compound, system, theory, remark, initial-state In 1s binding-energy shift (relative to its element's mean in the defect-free film) [eV], initial-state In 1s binding-energy shift (relative to the same atom without the defect) [eV]
amorphous indium gallium zinc oxide with an atomic ratio of In:Ga:Zn = 5:1:6, "In atom (bonded to 6 O; 3.57 Å from the defect) at an O vacancy holding one H (charge +1; as H on metal; the missing O was bonded to 3 In and 1 Zn; nearest metals Zn at 2.0 Å, In at 2.3 Å, In at 2.4 Å, In at 2.8 Å and In at 2.8 Å)", r²SCAN, "not checked against measurements; a learned potential made the glass; without the cell's charged background, about 0.2 eV higher per unit of positive charge; with the core hole its sign may differ", -0.47, -0.03
amorphous In-Ga-Zn oxide (In:Ga:Zn = 2:1:2), "In atom (bonded to 4 O and 1 H; to 5 O without the defect; 2.16 Å from the defect) at an O vacancy holding one H (charge +1; as H on metal; the missing O was bonded to 1 In, 1 Ga and 1 Zn; nearest metals Ga at 1.7 Å, In at 2.3 Å, Zn at 2.4 Å, In at 3.3 Å and Zn at 3.3 Å)", r²SCAN, "not checked against measurements; a learned potential made the glass; without the cell's charged background, about 0.2 eV higher per unit of positive charge; with the core hole its sign may differ", 0.52, 0.73